Crystal  Symmetry  System  Functional  Remark  Result
amorphous multicomponent oxide with In, Ga and Zn cations in a mole ratio of 4:2:3  -  O atom (bonded to 2 In and 1 Zn; 2.65 Å from the defect) at an O vacancy with one H 2.2 Å away (charge -1; as H on metal; the missing O was bonded to 1 In, 1 Ga and 2 Zn; the metals nearest to the vacant site are Zn at 1.4 Å, Ga at 1.5 Å, Zn at 2.0 Å, In at 2.4 Å and Zn at 3.4 Å)  HSE06 on r²SCAN geometries  such values missed their lab check; a learned potential made the glass; it may ionize in a larger cell; metals trap two of the electrons, and in HSE06 such forms are almost never as stable as charge +1  nuclear quadrupole coupling constant C_Q of ¹⁷O 6.23 MHz
pristine AlN (10-10) facet  -  Co atom (in C12H10Co2O6; bonded to 5 C, and to Al of the surface) of reacted dicobalt hexacarbonyl tert-butylacetylene (rearranged), surface coverage 0.59 nm⁻²  HSE06 ΔSCF on r²SCAN+rVV10 geometries  not checked against measurements; other products may be lower; less sure, as electrons probably drifted into a level that the hole pulls down; less sure for a transition metal in a compound  core-level Co 2p3/2 binding-energy shift (relative to Co bonded to 5 C and Co in gaseous CCTBA) -0.82 eV
bare wurtzite ZnO(10-10)  -  ordered monolayer of the carboxylic acid C19H38O2 (R-COOH → RCOO* + H*, R = octadecyl, H* on a surface anion), 3.98 molecules per nm², 2 per cell  r²SCAN+rVV10 on rev-vdW-DF2 geometries  this kind of calculation missed its lab check; such changes were mostly too negative  work function shift relative to the uncoated surface, from the vacuum potential step in the absence of band bending -0.59 eV
aqueous equilibrium [Bi(SO4)(H2O)6]⁺ + SO4²⁻ ⇌ [Bi(SO4)2(H2O)6]⁻  -  ligand, in any protonation state: sulfate  ωB97M-V/C-PCM//B3LYP-D4 with no outer waters  the same calculation in ωB97M-V/SMD missed its lab check  log K for binding at 25 °C 21.0
hydroxyl-covered monoclinic HfO<sub>2</sub>(-111) with OH densities of 2.3 nm⁻² (terminal) and 2.3 nm⁻² (bridging)  -  Ti atom (bonded to 4 I, and to O of the surface) of intact adsorbed TiI4, surface coverage 0.76 nm⁻²  r²SCAN ΔSCF on r²SCAN+rVV10 geometries  its lab check passed, but had no case like this; its calibration, in a metal, may not carry over; a bond of the surface opens; less sure, as electrons probably drifted into a level that the hole pulls down; less sure for a transition metal in a compound  binding energy E<sub>b</sub> of the titanium 2p3/2 level with respect to the vacuum level of the surface without adsorbates (calibrated to one measured line) 462.21 eV
rock-salt PbSe  Fm-3m  Au on Pb's site, in the growth that favours it most, with chemical potentials relative to the elements of 0 eV for Au and -1.16 eV for Pb  r²SCAN+rVV10 with HSE06 band edges  not checked against measurements  defect formation energy ΔH<sub>D</sub>,q (q = +1, E<sub>F</sub> = E<sub>V</sub>) 1.45 eV; defect formation energy ΔH<sub>D</sub>,q (q = -1, E<sub>F</sub> = E<sub>V</sub>) 1.00 eV; formation energy with the Fermi level at midgap 0.64 eV
reaction SiH3CH3* → CH3* + SiH3* on Si-terminated PtSi(011) (axes b < a < c) precovered with 3.8 CH2CHCH2 per nm²  -  supercell area of 1.58 nm²  RPBE//rev-vdW-DF2  not checked against measurements  ΔE of reaction with adsorbates at infinite separation -0.60 eV
the reaction Cu(Me-amd)* → Cu* + Me-amd* on Al/Cu-terminated η2-CuAl(001) (axes b < c < a)  -  Me-amd: N,N'-dimethylacetamidinate  optB88-vdW//rev-vdW-DF2  this method puts whole depositions too far uphill  ΔE of reaction with adsorbates at infinite separation -0.41 eV
amorphous In-Zn oxide (In:Zn = 1:5)  -  O atom (bonded to 4 Zn; 3.11 Å from the defect) at an O vacancy holding one H (charge +1; as H on metal; the missing O was bonded to 1 In and 3 Zn; nearest metals Zn at 2.0 Å, Zn at 2.2 Å, In at 2.6 Å, Zn at 2.7 Å and Zn at 3.2 Å)  LAK on r²SCAN geometries  such values missed their lab check; a learned potential made the glass  nuclear quadrupole coupling constant C_Q of ¹⁷O -2.61 MHz
amorphous GeS<sub>2</sub> network  -  one NH3 molecule, diffusion bottleneck in a single cell, its center 2.23 Å from the closest atom of the guest-free glass, closest contact d(N–Ge) = 2.23 Å  PBE0-D3(BJ) on r²SCAN+rVV10 geometries  not checked against measurements; a learned potential made the glass; a lower path may be missing  E<sub>a</sub> for permeation (highest transition state on the easiest route through the glass vs. the free gas) -0.08 eV; E<sub>a</sub> for diffusion (highest transition state on the easiest route through the glass vs. the most stable site) 1.03 eV
IrAl (CsCl prototype), Σ3 (111)[1-10] symmetric tilt grain boundary, Mo on Ir site  -  one solute per 0.62 nm² of boundary area  RPBE  not checked against measurements  segregation energy at the most stable site, relative to a substitutional site in bulk IrAl (negative = favorable segregation) 0.89 eV
the reaction Al(N(CH3)2)2(Cp)* → Al(N(CH3)2)2* + (Cp)* on Al/Cu-terminated θ-CuAl2(101)  -  -  r²SCAN+rVV10//rev-vdW-DF2  the same calculation in rev-vdW-DF2 missed its lab check; the surface itself rearranges; the saddle has no imaginary mode on a rigid slab  E<sub>a</sub> from the adsorbed reactant 0.35 eV
crystalline BP (F-43m) containing 6.25 Te_P impurities per hundred P sites (2.7×10²¹ cm⁻³)  -  periodic charge-neutral doping, pristine r2SCAN lattice constants, SOC not included  DFT-r2SCAN  the same calculation in HSE06 missed its lab check  height of the Fermi level above the valence band top 1.798 eV; optical effective mass of the conduction electrons 0.444 m_0; intraband plasma frequency 2.88 eV
BN  -  recoiling N atom, hexagonal BN structure, bonded to 3 B, 192-atom cell at 0 K, at r2SCAN+rVV10's lattice, kicked along [0 -1 1 0.32], 63° from pointing at a bonded neighbour, on a line that passes 1.2 Å from the B atom 2.6 Å ahead, one trajectory after a recoil of 24.8 eV  r²SCAN molecular dynamics  -  residual B vacancy count 0.00; residual N vacancy count 1; number of displaced atoms remaining (interstitial, off-site or antisite) 1; number of replacement atoms (excluding antisites) 0.00; final PKA displacement 3.9 Å
reaction Ir(EtCp)(cod)* → Ir(EtCp)* + cod* on Ir(100)  -  cod: 1,5-cyclooctadiene  optB88-vdW//rev-vdW-DF2  the same calculation in rev-vdW-DF2 missed its lab check; only an estimate, as no saddle converged  E<sub>a</sub> from the adsorbed reactant 3.01 eV; E<sub>TS</sub> relative to the gas-phase reactant 1.17 eV
hexagonal La2O3  P-3m1  Mn on La's site, charge +1, spin 3/2, about Cs symmetry, nucleus: O with 1 Mn at 1.83 Å and 3 La at 2.54 to 2.61 Å, 1.83 Å from the atom with the most spin  DFT-HSE06  this charge is never the stable one  isotropic part of the ¹⁷O hyperfine tensor -10.7 MHz; ¹⁷O dipolar hyperfine coupling T (A∥ = a<sub>iso</sub> + 2T) 3.87 MHz; ¹⁷O quadrupole coupling constant 1.57 MHz; EFG asymmetry (V<sub>xx</sub> − V<sub>yy</sub>)/V<sub>zz</sub> 0.39; ∫(ρ↑ − ρ↓) dV over the atom's Voronoi cell 0.069 electrons; s-orbital spin population in the atom's PAW sphere 0.003 electrons
β-Si<sub>3</sub>N<sub>4</sub>(0001) with 6.0 × 10¹⁴ NH<sub>2</sub>/cm² and 6.0 × 10¹⁴ NH/cm²  -  etch step (*N)2(*NH)GeF + HCl(g) → (*N)2GeClF···*NH2 (HCl adding across the Ge-N back bond (to *NH); Ge in place of the reacting Si atom), cell area 1.50 nm²  transition-state theory on HSE06-D3(BJ)//r²SCAN+rVV10 with a ωB97M-V cluster correction  r2SCAN+rVV10 missed its lab check on barriers; a higher saddle may lie on the way  log₁₀ of the barrier-crossing rate (s⁻¹ per free site) from the gas phase at 250 °C and 1 Torr -1.3; log₁₀ of the barrier-crossing rate (s⁻¹ per free site) from the gas phase at 600 °C and 1 Torr 0.3
adsorbate-free Al(111)  -  surface Al atom (bonded to H and 7 Al; 0.2 Å above the adsorbate-free surface's top heavy atom) beside the adsorbed product of the step H2O → OH* + H* (H2O dissociates at a bond to H), surface coverage 0.91 nm⁻²  RPBE ΔSCF on r²SCAN+rVV10 geometries  its lab check passed, but had no case like this; the product may have lower forms  binding energy of the Al 2p3/2 photoemission line (zero at the Fermi level, calibrated using one measured line) 72.62 eV; Al 2p3/2 core-level shift with respect to the substrate line -0.02 eV
In-Ga-O in the amorphous phase (In:Ga at. ratio 3:1)  -  O atom (bonded to 3 In; 2.53 Å from the defect) at an O vacancy holding two H (charge 0; as two H on metals; the missing O was bonded to 3 In and 1 Ga; nearest metals In at 2.1 Å, Ga at 2.2 Å, In at 2.3 Å, In at 2.4 Å and In at 3.3 Å)  DFT-r2SCAN  not checked against measurements; a learned potential made the glass; with the core hole its sign may differ  initial-state contribution to the O 1s binding energy shift from the average over O atoms in the defect-free film -0.51 eV; initial-state O 1s core-level binding energy shift relative to the same atom in the defect-free structure -0.06 eV
bare W(110)  -  band of the symmetric W-C stretch of C bonded to O and three W (one mode per cell) at the reacting site after the step Mo(CO)6 → Mo(CO)5* + CO*, 1.1 nm² cell  rev-vdW-DF2  the product may have lower forms  bond length averaged over the stretching bonds 2.102 Å
hydroxylated anatase TiO<sub>2</sub>(001), OH_t density = 4.7 nm⁻² (t = terminal)  -  reaction O-Ti(NMe2)3* + O3 → O-Ti(NMe2)2(NMeCH2-OOOH)* (oxidant's insertion; following O-H* + Ti(NMe2)4 → O-Ti(NMe2)3* + HNMe2; the grafted Ti is bonded to one O of the surface), 1.28 nm² supercell  RPBE//r²SCAN+rVV10  not checked against measurements; one determinant describes ozone poorly; the starting surface has a lower form  transition-state energy relative to the separated reactants 0.13 eV; activation energy of the reverse reaction 1.27 eV
TaC  Fm-3m  I migration by the interstitial mechanism, at rest I takes a site of C and pushes that atom out  r²SCAN+rVV10 on rescaled r²SCAN geometries  not checked against measurements; the small cell strains the interstitial, raising its energy; the small cell strains the saddle, raising its energy; a lower path may have been missed  migration barrier for 3D diffusion without ZPE correction 5.34 eV; energy barrier to diffusion in 3D with zero-point vibrational energy from r2SCAN 5.34 eV
Ga-Zn-O in the amorphous phase (Ga:Zn at. ratio 2:1)  -  Zn atom (bonded to 4 O; 2.41 Å from the defect) at an O vacancy holding two H (charge 0; as two H on metals; the missing O was bonded to 2 Ga and 2 Zn; nearest metals Zn at 1.7 Å, Ga at 2.0 Å, Ga at 2.2 Å, Zn at 2.4 Å and Zn at 3.5 Å)  DFT-r2SCAN  not checked against measurements; a learned potential made the glass; with the core hole its sign may differ  initial-state contribution to the Zn 1s binding energy shift from the average over Zn atoms in the defect-free film 0.48 eV; initial-state Zn 1s core-level binding energy shift relative to the same atom in the defect-free structure 0.21 eV
reaction Mo(CH2CHCH2)Cp(CO)2* + O* → Mo(CH2CHCH2)Cp(CO)* + CO2* on Mo(321)  -  -  optB88-vdW//rev-vdW-DF2  the same calculation in rev-vdW-DF2 missed its lab check; an adsorbate's ring lies on the surface, and has nearly left its metal; the barrier may be too low, as DFT didn't follow the whole path  activation energy E<sub>a</sub> (reference: reactants adsorbed separately) 2.31 eV
amorphous form of InGaZnO<sub>4</sub>  -  O atom (bonded to 2 In and 2 Zn; to 2 In and 1 Zn without the defect; 3.96 Å from the defect) at an O vacancy (charge +2; the missing O was bonded to 1 In, 1 Ga and 2 Zn; nearest metals Zn at 2.2 Å, Zn at 2.4 Å, Ga at 2.5 Å, In at 2.6 Å and Ga at 3.5 Å)  DFT-r2SCAN  such values missed their lab check; a learned potential made the glass  nuclear quadrupole coupling constant C_Q of ¹⁷O -3.45 MHz; electric-field-gradient (EFG) asymmetry η 0.46
the aqueous cleavage of the Si-Si bond of SiF3-SiH2F (a cluster model of silicon) by OH⁻  -  3 further explicit waters, etchant at 1 mol/L, associative path  LC-ωPBE-D3(BJ)/SMD//B3LYP-D4  this method missed its lab check; the change with temperature is unreliable  log10 k (Eyring, per bond, k in s⁻¹, 80 °C, 1 M etchant) -1.4
adsorbate-free Ru(0001)  -  band of the symmetric C-H stretch of CH3 bonded to three Ru (one mode per cell) at the reacting site after the step AlMe2(OiPr) → AlMe(OiPr)* + Me*, 1.0 nm² surface cell  rev-vdW-DF2  the product may have lower forms  bond length averaged over the stretching bonds 1.128 Å
the reaction Ni(CH2CHCH2)(Cp)* → Ni(Cp)* + CH2CHCH2* on Ni/Si-terminated NiSi(111) precovered with 2.6 Si per nm²  -  1.16 nm² cell  harmonic transition-state theory on rev-vdW-DF2  this method missed its lab check on clean surfaces' barriers; may be too fast, as any rise to the separated fragments isn't counted  log₁₀ of the forward rate constant k<sub>f</sub> (s⁻¹) at 200 °C 7.7; log₁₀ of the forward rate constant k<sub>f</sub> (s⁻¹) at 300 °C 8.7; log₁₀ of the forward rate constant k<sub>f</sub> (s⁻¹) at 400 °C 9.4
the reaction ScI3* → ScI2* + I* on Al/Sc-terminated Al3Sc(111) precovered with 5.2 C2H5 per nm²  -  1.16 nm² cell  harmonic transition-state theory on r²SCAN+rVV10//rev-vdW-DF2  the same calculation in rev-vdW-DF2 missed its lab check on clean surfaces' barriers; the layer rearranges into a higher form than its reference, and a lower one may exist; getting through the layer probably has a higher barrier; only an estimate, as no saddle converged; may be too fast, as any rise to the separated fragments isn't counted  log₁₀ of the forward rate constant k<sub>f</sub> (s⁻¹) at 200 °C 0.4; log₁₀ of the forward rate constant k<sub>f</sub> (s⁻¹) at 300 °C 2.5; log₁₀ of the forward rate constant k<sub>f</sub> (s⁻¹) at 400 °C 3.9; log10(s<sub>r</sub>) at 300 °C, with s<sub>r</sub> the reactive sticking coefficient without blocking by the layer -2.9
zircon-type HfSiO<sub>4</sub>  -  Sc<sub>Hf</sub>, charge +1, spin 1, about C1 symmetry, nucleus: Si with 4 O at 1.60 to 1.67 Å, 3.28 Å from the atom with the most spin  DFT-HSE06  a lower, rearranged state exists; the isotropic part lacks core polarization  isotropic ²⁹Si hyperfine parameter A<sub>iso</sub> 12.7 MHz; anisotropic ²⁹Si hyperfine constant b (A∥ = a + 2b) -0.37 MHz
amorphous multicomponent oxide with In, Ga and Zn cations in a mole ratio of 5:1:6  -  Zn atom (bonded to 4 O; to 5 O without the defect; 2.58 Å from the defect) at interstitial H (charge -1; as a hydroxyl; nearest metals Ga at 2.4 Å, In at 2.5 Å, Ga at 2.5 Å, Zn at 2.6 Å and Zn at 2.6 Å)  LAK on r²SCAN geometries  such values missed their lab check; a learned potential made the glass; it may ionize in a larger cell; metals trap two of the electrons, and in HSE06 such forms are almost never as stable as charge +1; includes a lasting rearrangement of the glass  ⁶⁷Zn quadrupole coupling C_Q (eQV_zz/h) 14.2 MHz
bare diamond(100), with symmetric dimers (2×1)  -  S atom (in C2H5S; bonded to C, and to C of the surface) of reacted EtSH (split into C2H5S (on C) and H (on C)), surface coverage 0.99 nm⁻²  r²SCAN ΔSCF on r²SCAN+rVV10 geometries  its lab check passed, but had no case like this; other products may be lower  binding energy E<sub>b</sub> of the sulfur 2p3/2 level with respect to the vacuum level of the surface without adsorbates (calibrated to one measured line) 168.10 eV